DFT results

- tetragonal InCuBa2O3Te [P4/nmm, #129]: HSE06 hybrid DFT heat of formation -1.85 eV/atom